First-principles data

compound	system	theory	IP [eV]
thorium(IV) silicate	film with its surfaces parallel to the (110) planes, roughly 13 Å in thickness, outermost O sites occupied by Se	DFT-HSE06	5.93